Simulation summary

the second intermediate in the aqueous cleavage of the Si-Si bond of Si(OH)3-SiF3 (a cluster model of silicon) by OH⁻, 3 further explicit waters, etchant at 1 mol/L, associative path; at this point: with the bond broken and a new group on the center; ωB97M-V/SMD//B3LYP-D4; intrinsic atomic orbital partial charge on the central silicon atom 1.94 e; partial charge on the leaving silicon from intrinsic atomic orbital analysis 0.97 e
intermediate IM2 in the Si-Ge bond-breaking reaction of NH2O⁻(aq) with the SiGe model cluster Si(OH)3-GeH3, 3 further explicit waters, etchant at 1 mol/L, associative path; at this point: with the bond broken and a new group on the center; ωB97M-V/SMD//B3LYP-D4; intrinsic atomic orbital partial charge on the central silicon atom 1.93 e; partial charge on the leaving germanium from intrinsic atomic orbital analysis -0.38 e
first intermediate in the aqueous cleavage of the Si-Si bond of SiH3-SiH3 (a cluster model of silicon) by NH3, 3 further explicit waters, etchant at 1 mol/L, direct path with no adduct; at this point: with the bond broken and a new group on the center; ωB97M-V/SMD//B3LYP-D4; intrinsic atomic orbital partial charge on the central silicon atom 0.94 e; partial charge on the leaving silicon from intrinsic atomic orbital analysis -0.29 e; Si–N Wiberg index for the newly created bond 0.67
second intermediate in the aqueous cleavage of the Si-Si bond of SiH(OH)-Si on an edge of a ten-atom cage cut from silicon and capped with H, as on a (100) face (a cluster model of silicon) by F⁻ with NH4⁺, 3 further explicit waters, etchant at 1 mol/L, its parts already together, associative path; at this point: with the bond broken and a new group on the center; ωB97M-V/SMD//B3LYP-D4; intrinsic atomic orbital partial charge on the central silicon atom 1.29 e; partial charge on the leaving silicon from intrinsic atomic orbital analysis -0.38 e; Si–F Wiberg index for the newly created bond 0.60